DFT results

| crystal | case | method | remark | s-like net spin within the atom's PAW radius [electrons] | p-projected spin density integrated over the atomic PAW sphere [electrons] |
|---|---|---|---|---|---|
| amorphous InGaZnO$_{4}$ generated with a cooling rate of 3 K/ps | O atom (neighbours Ga at 1.85 Å (which has 3 O), In at 2.18 Å (5 O), In at 2.20 Å (6 O); 3.18 Å from the defect) at an O vacancy (charge +1; the missing O was bonded to 1 Ga and 3 Zn; nearest metals Ga at 1.8 Å, Zn at 2.1 Å, Zn at 2.9 Å, Zn at 3.1 Å and Ga at 3.3 Å) | DFT-r2SCAN | a learned potential made the glass; it may ionize in a larger cell; this form is never the stable one in HSE06 | 0.005 | 0.052 |